At the DFT-PBEsol level, AuCu₅Sn₂ [I4/mmm] shows a B_0 of 130 GPa. At the DFT-PBEsol level, Sr₃CaGe₄ [Cm] shows a B_0 of 44 GPa.